| Formula | Symmetry | System | Theory | Remark | Result |
|---|---|---|---|---|---|
| Na3NbSe4 | I-43m, cubic | - | PBEsol | - | bulk modulus 23 GPa |
| Ag3NbS2TeSe | Cm | -1% biaxial strain in the (001) plane | r2SCAN | without LO-TO splitting | highest zone-center phonon frequency 392 cm⁻¹ |
| HfCoGe2 | P4/nmm, tetragonal | (110) in-plane biaxial strain of +4.5%, no out-of-plane cell relaxation | PET-OMat-S (machine-learned potential) | without LO-TO splitting | highest zone-center phonon frequency 269 cm⁻¹ |
| AuPd2Al4 | Cmmm, orthorhombic | - | HSE06 | - | calculated band gap 0.00 eV |